DFT results

At the DFT (r2SCAN) level, the (100) surface of CdSb2 in Pna21 (5.7 Å film) shows a γ_surf of 0.26 J/m^2.